Simulation summary

[r²SCAN] Al2HfPt4Y in P-6m2, #187: V/N = 17.8 Å3/atom
[SevenNet-0 (machine-learned potential)] AlC2Mo2V in P63/mmc, #194: single-crystal elastic constant C44 = 51.02 GPa, ν_VRH = 0.382, longitudinal wave velocity of the polycrystalline aggregate = 6.403 km s⁻¹, transverse sound velocity vt of the polycrystalline aggregate = 2.803 km s⁻¹, elastic Debye temperature θD = 411.6 K
[PBEsol+U] O4VZn2 in C2/m, #12: largest atomic spin magnetic moment = 1.046 Bohr magnetons
[PET-MAD-S 1.6 (machine-learned potential)] LaYPtCu in Amm2: Hill shear modulus = 19.09 GPa, modulus of elasticity (Hill average) = 52.14 GPa, ν_VRH = 0.365, longitudinal wave velocity of the polycrystalline aggregate = 3.235 km s⁻¹, transverse sound velocity vt of the polycrystalline aggregate = 1.490 km s⁻¹, elastic Debye temperature θD = 174.5 K
[RS-DDH] ScAlTa2O8 in P2/m: calculated band-gap energy = 4.33 eV
[HSE] InNi3Sn2 in P6/mmm, #191, -3% biaxial strain in the (0001) plane: V/N = 16.2 Å3/atom
[PET-OMat-S (machine-learned potential)] CuPbTi2 in P4/mmm, #123: bulk elastic modulus = 101 GPa
[r²SCAN] Ga4NAs2Sb in I-42m, at 0.5 GPa: V/N = 20.3 Å3/atom
[r²SCAN] Ni3ZnC in Pm-3m: mean density of states in a window of roughly ±0.4 eV centred on EF = 0.679 states/eV per atom, frequency of the highest optical mode at Γ in the computed cell = 734.9 1/cm
[rev-vdW-DF2] AlMgZn in I4mm, #107: V/N = 17.4 Å3/atom
[r²SCAN] yttrium orthoscandate (YScO3) in R3c, #161 (remark: without LO-TO splitting): highest phonon wavenumber at q = 0 (without LO–TO splitting) = 646 1/cm
[MACE-MPA-0 (machine-learned potential)] Hf4SbC2As in P-6m2: V/N = 16.6 Å3/atom
[GGA-PBEsol] C4GeSi5 in Cm, #8: mean density of states in a window of roughly ±0.2 eV centred on EF = 0.105 states/eV per atom
[PBEsol+SOC] Ba2IrO6Zn in Fm-3m, #225 (remark: not the ground state): mean density of states in a window of roughly ±0.2 eV centred on EF = 0.512 states/eV per atom, largest atomic spin magnetic moment = 0.797 Bohr magnetons, highest atom-resolved orbital moment mL in absolute value = 0.080 Bohr magnetons
[SCAN] AlGa2As2Sb in P3m1: ΔHf = -0.29 eV atom⁻¹
[r²SCAN] AlIrRuTa in Pmmm, #47: lowest zone-center optical phonon frequency (negative if imaginary) = 87.35 1/cm